Na3CrPu2Te6 (space group C2/m) | r2SCAN+rVV10 | principal component of the electric field gradient at the chromium site: -0.40 ×10²¹ V/m² | EFG asymmetry parameter η at the Cr site: 0.54 | absolute value of the nuclear quadrupole coupling constant of chromium: 1.45 MHz | maximum chromium nuclear quadrupole resonance (NQR) frequency: 0.758 MHz
Ba2RhPd3As4 (space group P-4m2) | r2SCAN | DOS at the Fermi level: 0.57 per eV per atom